Simulation summary

SrNi2Ga2(100) surface (P4/nmm, no. 129) (8.4 Å thick film) was studied in PBEsol, where its vacuum work function equals 3.60 eV.